DFT results

formula; symmetry; case; functional; remark; result
L12 TiIr3; Pm-3m; -; HISS+SOC; -; "average DOS within approximately ±0.2 eV of the Fermi level 0.444 states/eV per atom; ⟨v_F⟩ 5.524 10⁵ m/s"
Ba2LuBiO6; Fm-3m; -; SevenNet-l3i5+D3(BJ) (machine-learned potential); -; formation energy -2.6 eV/atom
Sc4AuGa3; P4/mmm; -; PET-MAD-S 1.6 (machine-learned potential); -; "G_Hill 28.52 GPa; E_VRH 76.45 GPa; elastic stiffness c11 128.9 GPa; elastic stiffness c12 38.45 GPa; elastic stiffness c13 70.61 GPa; elastic stiffness c33 102.5 GPa"
BaCaAg2Sn2; Imm2; -; DFT-HSE06; -; Debye temperature from elastic constants 220.7 K
HIrS2; P3m1; -; GW (G₀W₀@r2SCAN); -; theoretical min. direct gap 2.701 eV
GeSi9C2; Pmm2; +0.8% axial strain in the [100] direction; PET-MAD-S 1.6 (machine-learned potential); without LO-TO splitting; highest phonon wavenumber at q = 0 (without LO–TO splitting) 654 cm-1
Bi2O2Se; I4/mmm; +3% [001]/[110] shear strain; DFT-HSE06; -; "theoretical min. direct gap 2.189 eV; total energy per atom referenced to zero strain 0.603 meV/atom; shear stress 0.386 GPa"
ZrTiZn10; C2/m; -; DFT-PBEsol; -; formation energy -0.2 eV/atom
Hf2C; P-31m; -; PET-OMat-S (machine-learned potential); without LO-TO splitting; highest phonon wavenumber at q = 0 (without LO–TO splitting) 598 cm-1
CV2; P-3m1; uniaxially strained by +2.4% along [11-20], zero transverse strain; DFT-r2SCAN; without LO-TO splitting; highest phonon wavenumber at q = 0 (without LO–TO splitting) 684 cm-1
wurtzite-derived Mg2PN3; -; -; BLYP; -; theoretical min. direct gap 4.514 eV
W3MoSe4Te4; Pmm2; -; PBEsol+DMFT; -; theoretical bandgap energy 0.9 eV